Simulation summary

At the r2SCAN level, U3As5S (Pmmn) shows a crystal density of 9.53 g cm⁻³, a ΔE vs. competing phases of 20 meV per atom, a cohesive energy of 4.81 eV atom⁻¹ and a density of states at the Fermi energy of 0.49 per eV per atom.
According to r2SCAN, LaNbO4 (I41/amd) has a crystal density of 4.96 g cm⁻³ and a cohesive energy of 6.97 eV atom⁻¹. When LaNbO4 (monoclinic, C2/c) is measured, the density is 5.906 g/cm³ (powder, X-ray density, XRD unit cell).
According to optB86b-vdW, BaIn2Te2 (R-3m) has a crystal density of 5.68 g cm⁻³ and a ΔE vs. competing phases of 29 meV per atom.
According to r2SCAN, GaZr4Sn3Te2Se2 (Pm) has a crystal density of 7.27 g cm⁻³, a ΔE vs. competing phases of 193 meV per atom, a cohesive energy of 4.47 eV atom⁻¹ and a density of states at the Fermi energy of 0.30 per eV per atom.
At the PBEsol level, Ca2PaB6C6 (Pbam) shows a crystal density of 4.88 g cm⁻³, a ΔE vs. competing phases of 37 meV per atom and a density of states at the Fermi energy of 0.37 per eV per atom.
At the r2SCAN level, CuMgScS3 (R3m) shows a crystal density of 3.24 g cm⁻³ and a cohesive energy of 4.59 eV atom⁻¹.
According to r²SCAN+U, Cu3Al2IrO6 (C2/m) has a crystal density of 6.97 g cm⁻³ and a ΔE vs. competing phases of 56 meV per atom.
At the r²SCAN+rVV10 level, SrPr11MgBr35 (Pm) shows a crystal density of 5.09 g cm⁻³ and a ΔE vs. competing phases of 38 meV per atom.
According to r2SCAN, PdSnF6 (R-3) has a crystal density of 5.00 g cm⁻³, a ΔE vs. competing phases of -58 meV per atom and a cohesive energy of 3.81 eV atom⁻¹.
According to r2SCAN, AcAlP2 (Pnma) has a crystal density of 5.41 g cm⁻³, a ΔE vs. competing phases of 78 meV per atom and a cohesive energy of 4.65 eV atom⁻¹.
According to r2SCAN, Na6Ba3Zr26N39 (P3) has a crystal density of 5.36 g cm⁻³, a ΔE vs. competing phases of 39 meV per atom, a cohesive energy of 6.31 eV atom⁻¹ and a density of states at the Fermi energy of 0.22 per eV per atom.
According to r²SCAN+rVV10, Hg2Zn2TeSe3 (C2) has a crystal density of 6.94 g cm⁻³, a ΔE vs. competing phases of 47 meV per atom and a cohesive energy of 2.40 eV atom⁻¹.
At the r²SCAN+rVV10 level, CuGa3Te5 (P213) shows a crystal density of 5.73 g cm⁻³, a ΔE vs. competing phases of 50 meV per atom and a cohesive energy of 3.17 eV atom⁻¹.
According to r²SCAN+rVV10, Se2S7 (P31) has a crystal density of 2.48 g cm⁻³, a ΔE vs. competing phases of 42 meV per atom and a cohesive energy of 2.95 eV atom⁻¹.
At the r²SCAN+rVV10 level, Bi2Sn2Se5 (P21/m) shows a crystal density of 6.91 g cm⁻³, a ΔE vs. competing phases of 31 meV per atom and a cohesive energy of 3.26 eV atom⁻¹. Measurements on Bi2Sn2Se5 (orthorhombic) find a density of 6.7046 g/cm³ (calculated from X-ray cell).
According to r2SCAN, YZr2V3N3 (Pmm2) has a crystal density of 6.37 g cm⁻³, a cohesive energy of 6.14 eV atom⁻¹ and a density of states at the Fermi energy of 0.42 per eV per atom.
According to r2SCAN, PdAuRe2N4 (P-6m2) has a crystal density of 13.29 g cm⁻³, a cohesive energy of 5.32 eV atom⁻¹ and a density of states at the Fermi energy of 0.11 per eV per atom.
According to r2SCAN, Pd8InB (P3m1) has a crystal density of 11.01 g cm⁻³, a ΔE vs. competing phases of 29 meV per atom, a cohesive energy of 4.45 eV atom⁻¹ and a density of states at the Fermi energy of 0.58 per eV per atom.
According to r2SCAN, IrS2 (P-3m1) has a crystal density of 8.04 g cm⁻³, a ΔE vs. competing phases of 143 meV per atom, a cohesive energy of 4.72 eV atom⁻¹ and a density of states at the Fermi energy of 0.47 per eV per atom. Measurements on IrS2 (Pnma) find a cohesive energy of 4.77 eV per atom. Measurements on IrS2 (orthorhombic, Pnma) find a density of 8.43 g/cm³.
At the r2SCAN level, Co5Pt4 (I4/mmm) shows a crystal density of 15.18 g cm⁻³, a ΔE vs. competing phases of 21 meV per atom, a cohesive energy of 5.26 eV atom⁻¹ and a density of states at the Fermi energy of 0.66 per eV per atom.
According to r2SCAN, HgWS2 (P-6m2) has a crystal density of 8.75 g cm⁻³, a ΔE vs. competing phases of 26 meV per atom and a cohesive energy of 4.24 eV atom⁻¹.
At the r2SCAN level, Ba3Sr4Ge13 (Cmcm) shows a crystal density of 5.24 g cm⁻³, a cohesive energy of 3.74 eV atom⁻¹ and a density of states at the Fermi energy of 0.396 per eV per atom.
According to r²SCAN+rVV10, TlIn2(BO3)3 (C2/c) has a crystal density of 6.30 g cm⁻³, a ΔE vs. competing phases of 0 meV per atom and a cohesive energy of 5.59 eV atom⁻¹.
At the r²SCAN+rVV10 level, ThFe2Si (Cmcm) shows a crystal density of 8.97 g cm⁻³, a ΔE vs. competing phases of 142 meV per atom, a cohesive energy of 5.49 eV atom⁻¹ and a density of states at the Fermi energy of 0.48 per eV per atom.
At the r2SCAN level, Ti3Te2O12 (P312) shows a crystal density of 5.04 g cm⁻³, a ΔE vs. competing phases of 69 meV per atom and a cohesive energy of 5.23 eV atom⁻¹.
At the r2SCAN level, Cs2NiPt3Ge4 (P1) shows a crystal density of 7.79 g cm⁻³, a ΔE vs. competing phases of 19 meV per atom, a cohesive energy of 4.30 eV atom⁻¹ and a density of states at the Fermi energy of 0.20 per eV per atom.
At the r2SCAN level, PtCu6 (R-3m) shows a crystal density of 11.29 g cm⁻³, a ΔE vs. competing phases of 52 meV per atom, a cohesive energy of 4.20 eV atom⁻¹ and a density of states at the Fermi energy of 0.29 per eV per atom.
At the r2SCAN level, Sc3Hf2B4N3 (P63mc) shows a crystal density of 7.49 g cm⁻³, a ΔE vs. competing phases of 49 meV per atom, a cohesive energy of 6.90 eV atom⁻¹ and a density of states at the Fermi energy of 0.14 per eV per atom.
According to r²SCAN+rVV10, Sr3CaBi12 (Pm) has a crystal density of 8.57 g cm⁻³, a ΔE vs. competing phases of 47 meV per atom, a cohesive energy of 2.89 eV atom⁻¹ and a density of states at the Fermi energy of 0.27 per eV per atom.
According to r2SCAN, VSi4C5 (I-4) has a crystal density of 3.46 g cm⁻³, a ΔE vs. competing phases of 259 meV per atom and a cohesive energy of 6.24 eV atom⁻¹.
According to r2SCAN, TiAuB (P-3m1) has a crystal density of 10.85 g cm⁻³, a cohesive energy of 5.44 eV atom⁻¹ and a density of states at the Fermi energy of 0.35 per eV per atom.
At the r²SCAN+rVV10 level, Mg2Hg2TeSe3 (C2) shows a crystal density of 5.84 g cm⁻³, a ΔE vs. competing phases of 81 meV per atom and a cohesive energy of 2.73 eV atom⁻¹.